According to SevenNet-l3i5 (machine-learned potential), Na2SnZrSe3S (Pm) has a volume per atom of 25 Å3/atom.